DFT results

compound, space group, system, theory, isotropic HFCC for ¹³C [MHz], "dipolar part of the ¹³C hyperfine interaction, (A∥ − A_iso)/2 [MHz]", ∫(ρ↑ − ρ↓) dV over the atom's Voronoi cell [electrons], l = 0 projected spin population in the atom's PAW sphere [electrons], local p-channel spin population (PAW-sphere projection) [electrons]
4H-SiC, P63mc, "vacancy of Si, 4H polytype, charge -1, spin 3/2, on the hexagonal site of Si, about C3v symmetry, nucleus: C with 4 Si at 1.88 to 1.91 Å, 2.96 Å from the atom with the most spin, mean of 3 alike", HSE06 hybrid DFT, 5.19, 1.14, 0.030, 0.003, 0.016